Simulation summary

According to WC, NbO6TaV [P4_2nm] (remark: not the ground state) has a magnetic moment of 0.32 Bohr magnetons per atom. According to DFT (PBEsol), AgFe2Ni4Pt [P4/mmm] has a magnetic moment of 1.11 Bohr magnetons per atom. According to hybrid DFT (HSE06), Co3SnY3 [Cmcm] (remark: doubtful: the cell isn't fully relaxed) has a magnetic moment of 0.57 Bohr magnetons per atom. At the hybrid DFT (HSE06) level, LaMnO6Sb [P312] shows a magnetic moment of 0.33 Bohr magnetons per atom. According to v2-sregTM, FePd4 [I4/m] (spins up-up-down) has a magnetic moment of 0.29 Bohr magnetons per atom. According to DFT (r2SCAN), V3WP4O20 [P2] has a magnetic moment of 0.04 Bohr magnetons per atom. At the hybrid DFT (HSE06) level, PtSe4V [C2/m] shows a magnetic moment of 0.22 Bohr magnetons per atom. According to DFT (r2SCAN), CuFe2Ni3 [P4/mmm] ((110) in-plane biaxial strain of +1.5%, no out-of-plane cell relaxation) has a magnetic moment of 1.25 Bohr magnetons per atom. At the ωB97X level, CrI3Rb [C2/m] shows a magnetic moment of 0.80 Bohr magnetons per atom. At the hybrid DFT (HSE06) level, Cd2FePt3 [P4/mmm] shows a magnetic moment of 0.68 Bohr magnetons per atom. According to hybrid DFT (HSE06), MnBeSeTe [P3m1] has a magnetic moment of 1.25 Bohr magnetons per atom. According to BLYP, Mn2SeTe [Pmmn] (remark: not the ground state) has a magnetic moment of 2.38 Bohr magnetons per atom.